Crystal; Symmetry; Case; Theory; Bulk elastic modulus [GPa]; experimental value
Al; Fm-3m, no. 225; starting from cubic close packing; EAM (force field); 78; bulk modulus = 75 GPa (adiabatic)
As2 Ca1 O6; P-31m, no. 162; -; DFT (r2SCAN); 135; -
Ge1 O8 Pb1 Si2; C2, no. 5; -; SevenNet-0 (machine-learned potential); 14; -
WSO6; P4/mmm; -; MACE-MPA-0 (machine-learned potential); 214; -